transition-state theory on r²SCAN+rVV10 gives dicarbonyl(methylcyclopentadienyl)(nitrosyl)molybdenum adsorbed on β-Si3N4(0001) with 6.0 OH and 6.0 NH per nm² (1.50 nm² cell, gas at 10 Pa) (remark: not checked against measurements; the slab has a lower form) a log10 θeq of the intact molecule at 250 °C, neglecting reactions of -6.8.
PBEsol (partly with r²SCAN force constants) + T-matrix and Boltzmann transport predicts that oxygen-site hydrogen in monoclinic gallium sesquioxide (3-fold O site (bonded to 2 tetrahedral Ga), q = +1, without phonon–carrier scattering, defect density 1e20 cm⁻³) (remark: the same calculation in r2SCAN missed its lab check on dopants that give free carriers; the defect's scattering is probably a little low; the longest shear waves are probably too slow) has an avg. phonon-defect scattering rate (ΔIFC only, f = 1 THz) of 0.21 ns⁻¹.
r²SCAN-D4//PBE0-D3(BJ) predicts that the gas-phase reaction SiH3(tBu) → SiH3 + tBu has an enthalpy of bond dissociation at 298 K of 290.9 kJ/mol.
HSE06 (partly with r²SCAN force constants) + T-matrix and Boltzmann transport predicts that oxygen-site carbon in B4 zinc monoxide (neutral defect with 2 unpaired electrons, directionally averaged) (remark: the same calculation in r2SCAN missed its lab check; leaves out scattering by the defect's spin or reorientation; the change in the bonds probably reaches beyond the atoms calculated; from a small supercell, whose images affect the defect strongly) has a critical defect concentration for a 10% drop in κL at 300 K of 1.2e+19 cm^-3 and a critical defect concentration for a 50% drop in κL at 300 K of 1.8e+20 cm^-3.
ωB97M-V//PBE0-D3(BJ) predicts that the gas-phase reaction TaCl → Ta + Cl (remark: spin-orbit coupling is treated only roughly; a ground state's spin is unsure; the program warned about an electronic state) has an enthalpy of bond dissociation at 298 K of 403.1 kJ/mol, a Gibbs free energy of reaction at 298 K and 1 bar of 375 kJ/mol, a Gibbs free energy of reaction at 500 K and 1 bar of 356 kJ/mol and a Gibbs free energy of reaction at 700 K and 1 bar of 336 kJ/mol.
RPBE//rev-vdW-DF2 gives the decomposition of surface-bound CH2C(CH2)OH to surface-bound CH2C(CH)OH and hydrogen adatom on Ni(111) (remark: not checked against measurements) a ΔrE for separately adsorbed species of -0.07 eV.
r2SCAN gives gallium-site bismuth in wurtzite gallium mononitride a number of singly occupied orbitals in the +2 charge state of 0.0, a number of singly occupied orbitals in the +1 charge state of 1, a number of singly occupied orbitals in the 0 charge state of 0.0 and a m_loc(Bi), q = +1, PAW-sphere projection of 0.04 μB.
r²SCAN ΔSCF on r²SCAN+rVV10 geometries predicts that an O atom (bonded to H and C; donating an H bond to F) of intact adsorbed acetylacetone (enol) on fluorinated monoclinic HfO2(-111), with 18.3 F per nm² (coverage 0.76 per nm²) (remark: its lab check passed, but had no case like this; the surface is metastable, as it has a lower form; a bond of the surface opens) has an O 1s binding energy (referenced to the vacuum level of the adsorbate-free surface, calibrated to one measured line) of 540.91 eV, an O 1s BE shift from the substrate signal of 3.08 eV, an O 1s CLS in the initial-state approximation, relative to the substrate peak of 1.78 eV and a relaxation contribution to the O 1s chemical shift with respect to the substrate peak of 1.30 eV.
r2SCAN predicts that S on Al's site in NiAl (Pm-3m) (remark: not checked against measurements) has a defect formation energy relative to the lowest-energy S site at the Ni-rich limit where a native defect becomes spontaneous of 0.00 eV, a defect formation energy relative to the lowest-energy S site at the Al-rich limit where a native defect becomes spontaneous of 0.88 eV and a formation energy above that of the most favorable S site, for chemical potentials at the middle of their allowed range of 0.00 eV.
harmonic transition-state theory on rev-vdW-DF2 predicts that the surface step CH2CH(C)O* + O* → CHCH(C)O* + OH* on the (211) face of rhodium (remark: this method missed its lab check on barriers) has a log10 of the site-normalized forward rate constant in s⁻¹ at unit coverages, 200 °C of -1.5, a log10 of the site-normalized forward rate constant in s⁻¹ at unit coverages, 300 °C of 1.0, a log10 of the site-normalized forward rate constant in s⁻¹ at unit coverages, 400 °C of 2.9 and a log10(k_rev/s⁻¹) at 300 °C, per site at unit coverages of 1.5.
LC-ωPBE-D3(BJ)/SMD//B3LYP-D4 predicts that the aqueous reaction HF + H8O13Si8 (SMILES O[Si]12O[SiH]3O[SiH]4O[SiH]5O[SiH](O3)O[SiH](O[SiH](O5)O[SiH](O4)O1)O2) → H9FO13Si8 (SMILES O[SiH]1O[SiH]2O[SiH]3O[SiH](O1)O[SiH]1O[SiH](O3)O[SiH](O2)O[Si](O)(F)O1) (undissociated species, c = 1 mol/L, pure H2O as implicit solvent only) (remark: checked against only a few measurements; the continuum hydrates HF too weakly) has a Gibbs free energy of reaction at 25 °C of -4.6 kJ/mol.
a mean-field microkinetic model on rev-vdW-DF2 (worse than guessing on published processes) gives thermally driven atomic layer deposition of RhSi on RhSi(011) (MnP prototype, b < a < c, Si termination) with the [Rh(η5-C5H5)(CO)2] half-cycle followed by the SiH3CH3 half-cycle (doses: 10 Pa for 2 s then 100 Pa for 10 s, with 5 s purges) (remark: this model missed its lab check; the model has no sink for the precursor's carbon, so any that stays limits growth; no growth of RhSi, with solid C favoured; that may be false, as this functional puts deposition too far uphill; not yet steady) a net number of Rh atoms deposited per unit area per cycle at 200 °C of 0.00 atoms/nm² and a net number of Si atoms deposited per unit area per cycle at 200 °C of 0.00 atoms/nm².
B3LYP-D4/C-PCM with no outer waters predicts that the aqueous [NiCl2(H2O)4] complex (oct., spin mult. 3) has a Ni-Cl distance of 2.389 Å, a shortest Ni–O(aqua) bond length of 2.120 Å and a longest Ni–O(H2O) bond of 2.136 Å.
RPBE-D3//r²SCAN+rVV10 predicts that SiMe3(NMe2) adsorbed on Si0.5Ge0.5(100), with OH on each dimer's Si and H on its Ge, on alternate sides of the row (coverage 0.82 per nm², intact) (remark: not checked against measurements; one random arrangement of the alloy) has a binding energy to the surface (negative if bound) of -0.83 eV.
r2SCAN gives an O atom (bonded to 2 In, 1 Ga and 1 Zn; 2.73 Å from the defect) at an O vacancy holding two H (charge +2; as one H on metal and a hydroxyl; the missing O was bonded to 3 In and 1 Zn; nearest metals In at 2.0 Å, Zn at 2.1 Å, In at 2.3 Å, In at 2.7 Å and Ga at 3.1 Å) in a-In–Ga–Zn–O with cation ratio In:Ga:Zn = 4:2:3 (remark: such values missed their lab check; a learned potential made the glass; the sign means little, as η is near 1) a ¹⁷O quadrupole coupling C_Q (eQV_zz/h) of -1.94 MHz and a η (EFG) of 0.98.
HSE06 ΔSCF on r²SCAN+rVV10 geometries predicts that a surface Al atom (bonded to 3 O, and to Cl of the adsorbate; 0.6 Å above the adsorbate-free surface's top heavy atom) beside reacted HCl (split into Cl (on Al) and H (on O)) on bare α-Al2O3 (0001) substrate (at a coverage of 0.73/nm²) (remark: its lab check passed, but had no case like this; other products may be lower) has an Al 2p3/2 BE shift from the substrate signal of 0.06 eV.